Computed values

Formula & Space group & Functional & Density of states N(E) averaged over approximately E$_{F}$ ± 0.4 eV [states/eV per atom] \\
\hline
HfZrN2 & P-6m2 & GGA-PBE & 0.258 \\
AuMg & R-3m & LDA & 0.279 \\